At the PET-MAD (a learned potential) level, a Σ3(112) Mo GB with B inserted in cavity 1 shows an E_seg per defect of -1.40 eV, a grain boundary excess energy of -1.24 J/m² and a GB excess volume of 0.500 Å. According to HSE06 with spin–orbit coupling, tin incorporated in the film on the silicon site surrounded by 1 titanium and 3 silicon atoms (site 1) in sample 10 of silicon contacted with amorphous Ti₀.₅₀Si₀.₅₀ has an E_seg relative to the bulk of -0.184 eV and a change in electron Schottky barrier height of -0.0194 eV. At the kinetic Monte Carlo on the mean of r2SCAN and BEEF-vdW level, the O/Ru(0001) system after a total O₂ exposure of 1 L at T = 200 K shows an O_ads coverage of 0.28 ML. At the PET-MAD (a learned potential) level, oxygen on a monolayer of Tc on Re on Au(111) shows an oxygen adsorption energy (θ = 1/4 ML) of -5.01 eV, a differential E_ad of O (θ from 1/4 to 1/2 ML) of -4.56 eV, an energy of adsorption of additional oxygen from 1/2 up to 1 monolayer coverage of -3.97 eV and a perpendicular O vibrational frequency at 1/4 ML of 521 cm^-1. According to r2SCAN (VASP, relaxed), the Se impurity occupying Si site 3 in atomic plane 1 of an amorphous Ti₀.₅₀(Si,Ge)0.50 contact to Si₀.₅Ge₀.₅ (sample 10, neighbouring atoms: 4 Ti, 1 Ge and 1 Si) has an E_seg relative to the bulk of -2.13 eV, a change in electron Schottky barrier height of -0.121 eV and a volume increase due to the dopant of 8.23 Å^3. According to r2SCAN (our DFT code, relaxing), the W Σ9(114) grain boundary with B at interstitial site 1 (2× supercell) has an E_seg per defect of -4.11 eV, a grain boundary excess energy of 1.11 J/m² and a GB excess volume of 0.412 Å. At the HSE06 (VASP, on relaxed structures) level, boron diffusing in charge state +1 via the 139° Si³⁺–O–Si³⁺ linkage at site 21 of Si(110)/SiO₂ interface model E shows a reaction energy of the hop of -0.154 eV and a migration barrier of 1.56 eV. According to LDA (SIESTA, unrelaxed, basis: double-ζ polarised, mesh ang: 28, transmission mesh ang: 130), a Σ9(221) grain boundary in Rh has a resistance-area product of 0.4 fΩ m². According to PET-MAD (a learned potential), O* on the Ta monolayer of Ta/W/Mo(110) with +2% applied strain has an oxygen adsorption energy (θ = 1/4 ML) of -5.95 eV, a differential E_ad of O (θ from 1/4 to 1/2 ML) of -5.67 eV, an energy of adsorption of additional oxygen from 1/2 up to 1 monolayer coverage of -4.91 eV and a perpendicular O vibrational frequency at 1/4 ML of 527 cm^-1. At the PET-MAD (a learned potential) level, a Σ7 twist (0001) grain boundary in Ru with S in hole 1 and S in hole 2 and S for its roomy atom and S for its tight atom shows an E_seg per defect of -0.539 eV, a grain boundary excess energy of 0.314 J/m² and a GB excess volume of 1.31 Å. According to r2SCAN (VASP, relaxed), a substitutional sulfur impurity at the amorphous-Ti₀.₅₀Si₀.₅₀-on-Si contact (sample 11, atomic plane 2, Si site 1, first shell of 1 Ti and 4 Si) has an E_seg relative to the bulk of -1.36 eV, a change in electron Schottky barrier height of -0.102 eV and a volume increase due to the dopant of 6.16 Å^3. According to HSE06, As diffusion via the Si¹⁺-Si²⁺-O path at a thick rough Si(001)/SiO₂ interface (model A, entry site 16, d(Si-Si) = 2.37 Å, ∠Si-O-Si = 136°) has a form. energy w.r.t. the atom in c-Si of 1.93 eV, a reaction energy of the hop of 1.37 eV and a migration barrier of 1.77 eV. According to a tunnelling model on r2SCAN (VASP, relaxed), In for Si in plane 1 (site 2, with 3 Co and 4 Si as neighbours) at a contact of amorphous Co0.50Si0.50 on Si, sample 1 has a common logarithm of the specific contact resistance ρ_c in Ω·cm² of -9.16. According to PET-MAD (a learned potential), a Σ11(113) grain boundary in Cu with C in hole 1 and O for its roomy atom and its tight atom taken out, in a 4-fold cell has an E_seg per defect of -0.495 eV, a grain boundary excess energy of 0.23 J/m² and a GB excess volume of 0.683 Å. According to PET-MAD (a learned potential), aluminum migrating through the Si⁰-Si³⁺-O linkage of a rough SiO₂/Si(001) interface (entry 17, with Si-Si distance 2.35 Å and Si-O-Si bond angle 140°) has a reaction energy of the hop of -0.156 eV and a migration barrier of 0.87 eV. According to a tunnelling model on r2SCAN (VASP, relaxed), Sb for Si in plane 1 (site 4, with 2 Ni and 2 Si as neighbours) at a contact of amorphous Ni0.50Si0.50 on Si, sample 4 has a common logarithm of the specific contact resistance ρ_c in Ω·cm² of -9.07. According to HSE06, N migration along the Si⁰-Si²⁺-O path at the Si(001)/SiO₂ interface under -1.2% strain (model B, entry 21, Si-Si bond length 2.35 Å, Si-O-Si bond angle 142°) has a reaction energy of the hop of 3.80 eV and a migration barrier of 4.18 eV. At the PET-MAD (a learned potential, unrelaxed) level, Se for Si in the film (site 10, with 7 Ti and 1 Si as neighbours) at a contact of amorphous Ti0.50Si0.50 on Si, sample 27 shows an E_seg relative to the bulk of -1.60 eV. At the PET-MAD (a learned potential) level, a (101̄1) ruthenium grain boundary with oxygen in interstice 3 and the compressed host atom removed shows an E_seg per defect of -1.44 eV, a grain boundary excess energy of -0.368 J/m² and a GB excess volume of 0.893 Å. At the PET-MAD (a learned potential) level, phosphorus diffusion via the Si³⁺-O-Si⁴⁺ path at a thick, rough Si(001)/SiO₂ interface strained by +4.0% (model E, across site 7, Si-O-Si bond angle of 129°) shows a form. energy w.r.t. the atom in c-Si of 2.92 eV and a migration barrier of 1.10 eV. At the HSE06 (our DFT code, unrelaxed) level, a-Ti₀.₅₀Si₀.₅₀/Si (contact sample 1, dopant: B_Si, plane 5, site 1, NN: 4 Si) shows an E_seg relative to the bulk of -0.705 eV and a change in electron Schottky barrier height of 1.08 eV. At the PET-MAD (a learned potential) level, O₂ on monolayer osmium supported on cobalt (0001) at a strain of +8% and an oxygen coverage of 3/4 monolayer shows an O₂ dissociation barrier height of 0.00 eV and a dissociative adsorption energy of O₂ of -4.07 eV. At the r2SCAN (CP2K, on a learned potential's structure) level, a coincidence site lattice grain boundary in copper (Σ = 17, (223) boundary plane) shows a resistance-area product of 0.1704 fΩ m². At the a tunnelling model on HSE06 with spin–orbit coupling level, the arsenic impurity occupying germanium site 12, surrounded by 7 Ti, in an amorphous Ti₀.₅₀Ge₀.₅₀ contact layer on germanium (sample 2) shows a common logarithm of the specific contact resistance ρ_c in Ω·cm² of -9.06.